First-principles data

Crystal; Space group; System; Theory; Result
InP (indium monophosphide); -; -; HSE06; "complexity factor of the electrons in HSE06 0.9; electron mass in HSE06, in the lightest direction 0.10 mₑ; electron mass in HSE06, in the heaviest direction 0.10 mₑ; assured complexity factor of the electrons in HSE06 0.9; assured density-of-states mass of the electrons in HSE06 0.09 mₑ; least vertical distance from the electrons' band to the next, near its edge, in HSE06, up to 5 eV 3.07 eV"
YGe3; Cmmm; -; r2SCAN; "density 6.15 g/cm³; energy above competing phases 46 meV/atom; cohesive energy 4.41 eV/atom; states at Fermi level 0.27 per eV per atom"
WTa2Dy2CaN6; Pnma; (021) surface plane; r2SCAN; surface energy 1.7 J/m²
BiTe2; C2/m; -; r²SCAN+rVV10; calculated band gap 0.5 eV
Cu4SrRaO8; Cmmm; -; HSE06; formation energy -1.2 eV per atom
PbSnTe2; R-3m; -; perturbation theory (r²SCAN); electronic permittivity, as AMSET was given it 33.4
Li2MgB4H; R-3m; -; r2SCAN; volume 9 Å³ per atom
MnPbSBr2; Cmcm; wavelength: 193; HSE06 with independent particles; "absorption coefficient at 193 nm on HSE06's bands 127.40 per μm; electronic permittivity by independent particles on HSE06's bands 5.43; Abbe number on HSE06's bands 15.5"
CuIn5S8; F-43m; -; r2SCAN; "shear modulus 29 GPa; Young's modulus 77 GPa"
Ba5C24F8; P3; -; r2SCAN; magnetic moment 0.0 μB per atom
PtCa2H2; P-3m1; -; HSE06; volume 18 Å³ per atom
Al3ZnGeN5; P2221; -; r²SCAN, of the electrons alone, at long wavelengths; "birefringence 0.004; refractive index 2.182"
ZnCu5Si; P4/mmm; -; r2SCAN; "root-mean-square Fermi velocity 10.18 10⁵ m/s; plasma frequency along a 7.84 eV; plasma frequency along b 7.84 eV; plasma frequency along c 6.62 eV"
BF13SOC2; P1; gap: G0W0; G0W0@r²SCAN; calculated least direct gap by G0W0, before the exciton 11.31 eV
Pb2ZrTiO6; R3m; -; DD-RSH-CAM with spin-orbit coupling; calculated excess of the least direct gap over the band gap by DD-RSH-CAM 0.00 eV
ZnAu4Sr; P-6m2; (21-31) surface plane; r2SCAN; surface energy 0.8 J/m²
Cu4CdZnO8; I-4m2; -; AMSET without the carriers' screening of phonons (r²SCAN's bands fitted to HSE06's, with spin-orbit coupling); "share of polar phonons in the pure crystal's scattering of electrons at 900 K 91 %; ratio of the best axis's peak power factor with electrons at 900 K by AMSET to the worst axis's at that doping 194.8; peak power factor with electrons at 900 K by AMSET along the best axis 24.1 μW/(cm K²); conductivity with 10¹⁹ electrons per cm³ at 900 K by AMSET 5 S/cm; mobility with 10¹⁹ electrons per cm³ at 900 K by AMSET 3 cm²/(V s)"
ScTiN2; R-3m; spin-orbit: if heavy; r2SCAN; "resistivity at 300 K of a square wire 8 nm wide in r2SCAN, with any correction for spin-orbit coupling 28.8 μΩ cm; product of density and phonon-limited resistivity at 300 K 74.4 μΩ cm g/cm³"
TiScSbO6; P312; -; r2SCAN; "shear modulus 90 GPa; Young's modulus 231 GPa"
Al2KGeAs; P3m1; (01-11) surface plane; r²SCAN+rVV10; surface energy 0.6 J/m²
HfSc2B4O; R-3m; -; r2SCAN; volume 10 Å³ per atom
LaAlN2; Pna21; -; r2SCAN; "density 5.35 g/cm³; cohesive energy 5.75 eV/atom"
Ga3AsP2; P63mc; bands: hse06, direction: fastest, kelvin: 300, field: 100, length: 50; ensemble Monte Carlo (on r²SCAN's valleys corrected by HSE06); "maximum drift velocity of electrons 1.01 10⁷ cm/s; field at which electrons reach 90% of their maximum velocity 61 kV/cm; fall of the electrons' velocity between the field of its maximum and twice that field 10 %; drift velocity of electrons at 100 kV/cm 1.01 10⁷ cm/s; mean energy of electrons at 100 kV/cm 0.178 eV; mean velocity of electrons over their first 50 nm at 100 kV/cm 1.14 10⁷ cm/s"
BaGeSi; Pmn21; -; r2SCAN; magnetic moment 0.0 μB per atom
Al3ScN4; Pmn21; -; an optimally tuned hybrid (PBE-based); "calculated excess of the least direct gap over the band gap, by the optimally tuned hybrid 0.00 eV; tuned share of exact exchange at short range 25.2 %; spread of the Wannier function that it's tuned on 1.50 Å²"
YI2; I4/mmm; -; r²SCAN, with independent particles; "film's extinction coefficient k at 193 nm 1.62; film's refractive index n at 193 nm 2.10"
Nb2Ta2C3S2; P-3m1; gap: HSE06, wavelength: 248, period: 100, width: 30, height: 150; Meep, on r²SCAN+rVV10; "wire-grid extinction ratio at 248 nm 43.1 dB; wire-grid transmittance at 248 nm 41 %"
TaK3O4; P2/c; -; HSE06; calculated band gap 5.5 eV
RaTl4Se7; Pmn21; -; r2SCAN; "shear modulus 7 GPa; Young's modulus 20 GPa"
IrNiTa; Pnma; (210) surface plane, spin polarization neglected; r2SCAN; surface energy 2.5 J/m²
FeSbO4 (ferric antimonate); Cmmm; -; HSE06, on the structure from r²SCAN+U, of the electrons alone, at long wavelengths; "birefringence 0.191; refractive index 2.158"
MoCu2O4; I-42d; -; r²SCAN+U; calculated band gap 2.0 eV